compound	space group	method	DOS within ~0.4 eV of EF [states/eV per atom]
RuWO5	Pmma, No. 51	MS0	0.188